When Cs2Ru2OF10 (P2/c) is calculated with r²SCAN, the formation energy is -2.33 eV per atom. We ran r2SCAN+rVV10 on monoclinic silicon dibromide (SiBr2) (#15) and found that its formation energy is -0.69 eV per atom. We ran r²SCAN on trigonal SrTiTeO6 (#163) and found that its formation energy is -2.46 eV per atom. When monoclinic SrSn5Cl12 (#12) is calculated with r2SCAN+rVV10, the formation energy is -1.41 eV per atom.